## a bilayer of MoSSe (Se-Mo-S from the bottom) on MoSSe (S-Mo-Se from the bottom) in AbA BcB stacking, sites lettered from the bottom, anions in capitals, doped by two symmetric gates, carriers at 300 K, atoms held fixed, steps are vacuum above minus below, each extrapolated to the plane midway between the outermost atoms
LDA results
remark: the same calculation in r2SCAN+rVV10 missed its lab check
potential step at a hole density of 3×10¹³ cm⁻²: -30.9 mV
potential step at a hole density of 1×10¹³ cm⁻²: -42.7 mV
potential step at a hole density of 0.3×10¹³ cm⁻²: -48.1 mV
step in electrostatic potential with no mobile charge carriers: -50.7 mV
potential step ΔV at 0.3×10¹³ cm⁻² electron doping: -47.8 mV
potential step ΔV at 1×10¹³ cm⁻² electron doping: -41.6 mV